r2SCAN+U+rVV10 predicts that Rb4NiSbCl12 in Cmmm has a conduction-band density-of-states effective mass of 3.8 m_e, a Nc at room temperature of 1.9e+20 per cm³, an energy separation to the next conduction band of the same spin of 0.51 eV, an energy of the opposite-spin conduction band minimum above the CBM of 0.37 eV, a mh* of 4.1 m_e and a density of states effective mass of holes of 4.5 m_e.
r2SCAN+U+rVV10 gives Cs4CoCl6 in Cc a Co atomic magnetic moment μ(Co) of 2.56 μ_B.